Calculated properties

- CsRbGeBr4 in I4mm, -2% biaxial strain in the (110) plane: r2SCAN energy difference ΔE with respect to the unstrained lattice 3.145 meV/atom, ⟨σ∥⟩ (tension positive) -0.682 GPa
- Ga2Se2Te in I41md, -3% biaxial strain in the (110) plane: r2SCAN energy difference ΔE with respect to the unstrained lattice 8.060 meV/atom, ⟨σ∥⟩ (tension positive) -1.550 GPa
- InAl2NAs2 in Imm2, -0.75% biaxial strain in the (100) plane: r2SCAN energy difference ΔE with respect to the unstrained lattice 1.330 meV/atom, ⟨σ∥⟩ (tension positive) -1.452 GPa
- PtN2 in Pa-3, +1.6% biaxial strain in the (001) plane: PET-MAD-S 1.6 (machine-learned potential) energy difference ΔE with respect to the unstrained lattice 10.53 meV/atom, ⟨σ∥⟩ (tension positive) 10.93 GPa
- zinc-blende aluminum arsenide, -1% biaxial strain in the (111) plane: PBEsol energy difference ΔE with respect to the unstrained lattice 2.345 meV/atom, ⟨σ∥⟩ (tension positive) -1.633 GPa
- ScInAl2N4 in P-4m2, +2.4% biaxial strain in the (100) plane, other dimensions held: rSCAN energy difference ΔE with respect to the unstrained lattice 17.84 meV/atom, ⟨σ∥⟩ (tension positive) 9.289 GPa
- In5NP2As2 in R3m, -0.8% biaxial strain in the (0001) plane: PBEsol energy difference ΔE with respect to the unstrained lattice 1.206 meV/atom, ⟨σ∥⟩ (tension positive) -1.006 GPa
- ZnPbP2 in I-42d, +3% biaxial strain in the (001) plane: PBEsol energy difference ΔE with respect to the unstrained lattice 11.29 meV/atom, ⟨σ∥⟩ (tension positive) 2.503 GPa
- CuSc2O in R3m, -1.5% biaxial strain in the (0001) plane: SevenNet-0 (machine-learned potential) energy difference ΔE with respect to the unstrained lattice 3.685 meV/atom, ⟨σ∥⟩ (tension positive) -3.081 GPa
- RbAg2AuS2 in C2/m, -0.8% biaxial strain in the (010) plane: optB88-vdW (remark: doubtful: it relaxed to a cell whose proportions differ from the given one's by over 8%) energy difference ΔE with respect to the unstrained lattice 0.332 meV/atom, ⟨σ∥⟩ (tension positive) -0.229 GPa
- NiPtAg2O4 in P2/m, +3% uniaxial strain along [010], other dimensions held: PBEsol energy difference ΔE with respect to the unstrained lattice 8.515 meV/atom, σ_uniaxial (tensile > 0) 7.021 GPa
- AlB7N8 in P3m1, +1% biaxial strain in the (0001) plane, other dimensions held: PET-OMat-S (machine-learned potential) energy difference ΔE with respect to the unstrained lattice 3.535 meV/atom, ⟨σ∥⟩ (tension positive) 8.462 GPa
- ordered Hg0.75Zn0.25S0.5Te0.5 in Pmm2, -1.2% biaxial strain in the (001) plane: r2SCAN energy difference ΔE with respect to the unstrained lattice 1.246 meV/atom, ⟨σ∥⟩ (tension positive) -0.583 GPa
- ordered Mg0.25Zn0.75O in I-42m, -0.5% uniaxial strain along [100]: PET-OMat-S+D3(BJ) (machine-learned potential) energy difference ΔE with respect to the unstrained lattice 0.039 meV/atom, σ_uniaxial (tensile > 0) -0.248 GPa
- Mg3MoP4 in Pmn21, -0.5% uniaxial strain along [100]: PBEsol energy difference ΔE with respect to the unstrained lattice 0.060 meV/atom, σ_uniaxial (tensile > 0) -0.162 GPa
- BeMgZn2S4 in P-42m, -0.5% biaxial strain in the (100) plane: PBEsol energy difference ΔE with respect to the unstrained lattice 0.277 meV/atom, ⟨σ∥⟩ (tension positive) -0.479 GPa
- half-Heusler titanium cobalt antimonide in F-43m, -3% uniaxial strain along [110], other dimensions held: PET-OMAD-S (machine-learned potential) energy difference ΔE with respect to the unstrained lattice 11.30 meV/atom, σ_uniaxial (tensile > 0) -7.421 GPa
- CaF2 in Fm-3m, -0.75% uniaxial strain along [110]: PBEsol energy difference ΔE with respect to the unstrained lattice 0.229 meV/atom, σ_uniaxial (tensile > 0) -0.737 GPa
- NaAg4Cl5 in I4/mmm, +0.75% uniaxial strain along [001]: GFN1-xTB (tight binding) energy difference ΔE with respect to the unstrained lattice 0.270 meV/atom, σ_uniaxial (tensile > 0) 0.542 GPa
- ordered AlP0.5Sb0.5 in R3m, +2.4% biaxial strain in the (0001) plane: PBEsol energy difference ΔE with respect to the unstrained lattice 11.72 meV/atom, ⟨σ∥⟩ (tension positive) 3.092 GPa
- delafossite silver indium oxide in R-3m, +1.6% biaxial strain in the (11-20) plane, other dimensions held: r2SCAN energy difference ΔE with respect to the unstrained lattice 7.253 meV/atom, ⟨σ∥⟩ (tension positive) 4.977 GPa
- antiperovskite Ti3InN, +1% biaxial strain in the (001) plane: HSE06 energy difference ΔE with respect to the unstrained lattice -8.336 meV/atom, ⟨σ∥⟩ (tension positive) -2.073 GPa
- Cu2ZnSnSe3Te in Cm, -2.4% biaxial strain in the (001) plane: HSE06 energy difference ΔE with respect to the unstrained lattice 6.662 meV/atom, ⟨σ∥⟩ (tension positive) -1.840 GPa
- HfGeO4 in Cmmm, +3% biaxial strain in the (001) plane, other dimensions held: WC energy difference ΔE with respect to the unstrained lattice 26.70 meV/atom, ⟨σ∥⟩ (tension positive) 11.75 GPa